formula; symmetry; system; method; remark; result
ferroelectric lithium niobate; R3c; Zn_Li, 1 in 8; DFT (LDA); doubtful; "cell spin magnetic moment 0.011 μ_B; max. atomic spin moment m_s 0.002 μ_B"
GeSe2 (germanium diselenide); Fdd2; Sc_Ge (site 1 of 2), 1 in 12; DFT-PBEsol; doubtful; "cell spin magnetic moment 0.108 μ_B; max. atomic spin moment m_s 0.017 μ_B"
BaAl2Se2Te2; Cccm; v_Al[0], 28-atom cell; DFT (LDA); -; "cell spin magnetic moment 0.985 μ_B; max. atomic spin moment m_s 0.170 μ_B"
K8Au2TeCl5; Cmmm; far pair; BEEF-vdW; -; "cell spin magnetic moment 2 μ_B; max. atomic spin moment m_s 0.423 μ_B"
TiMnIrGe; F-43m; v_Ti[0], 32-atom cell; DFT-r2SCAN; doubtful: the moment doesn't fit the electron count, so bands are partly filled on this k-mesh; "cell spin magnetic moment 4.222 μ_B; max. atomic spin moment m_s 1.840 μ_B"
Mn2CoAl; F-43m; W_Co, 25% W; PBEsol+SOC; doubtful: the moment doesn't fit the electron count, so bands are partly filled on this k-mesh; "cell spin magnetic moment 24.26 μ_B; max. atomic spin moment m_s 3.003 μ_B; magnitude of the largest atomic orbital magnetic moment 0.075 μ_B"
CsK2Br3; P-3m1; S substituting for Br (next to 6 K), 1 in 12; r2SCAN+rVV10; -; "cell spin magnetic moment 1 μ_B; max. atomic spin moment m_s 0.858 μ_B"
Ta2GeO6; Cc; In_Ge, 1 in 4; DFT-PBEsol; -; "cell spin magnetic moment 1 μ_B; max. atomic spin moment m_s 0.211 μ_B"
AlN (aluminum nitride); -; Ir_Al, 1 in 24; DFT-r2SCAN; -; cell spin magnetic moment 2 μ_B
Na2Al2SSe3; C2; Sn_Al, 1 in 8; r2SCAN+D3(BJ); -; "cell spin magnetic moment 1 μ_B; max. atomic spin moment m_s 0.184 μ_B"
FeSi2 (iron disilicide); Cmce; Cu_Si (site 1 of 2), 1 in 16; DFT (LDA); doubtful: the moment doesn't fit the electron count, so bands are partly filled on this k-mesh; "cell spin magnetic moment 1.426 μ_B; max. atomic spin moment m_s 0.533 μ_B"
Ga4Al4P7As; R3m; Si_Al (site 4 of 4), 1 in 12; DFT-HSE06; doubtful; "cell spin magnetic moment 0.500 μ_B; max. atomic spin moment m_s 0.029 μ_B"
NaTl2BiI6; R3; Se_I (site 1 of 2), 1 in 18; DFT-PBEsol; -; "cell spin magnetic moment 1 μ_B; max. atomic spin moment m_s 0.262 μ_B"
LiLa2FeO6; R-3; Ga_Fe, 1 in 4; r2SCAN+rVV10; not the ground state; "cell spin magnetic moment 7 μ_B; max. atomic spin moment m_s 2.470 μ_B"
NiBi2F8; -; Hf_Bi in a sheet, 1 in 6; DFT-r2SCAN; not the ground state; "cell spin magnetic moment 5 μ_B; max. atomic spin moment m_s 1.537 μ_B"
CN; Pnnm; Se_N, 1 in 32; optB88-vdW; -; "cell spin magnetic moment 1 μ_B; max. atomic spin moment m_s 0.365 μ_B"